Simulation summary

- Ti3VO8 [Cm]: MACE-MPA-0+D3(BJ) (machine-learned potential) bulk modulus 163 GPa
- ScMn2F8 [I-42m]: r2SCAN meta-GGA largest spin moment on one atom 4.240 μB
- WNbS4 [P-6m2]: vdW-DF-cx theoretical band gap 0.00 eV
- Ga2BAl3N6 [P31m], +2% biaxial strain in the (0001) plane: DFT-LDA hole mass (harmonic mean over directions) 0.635 m_e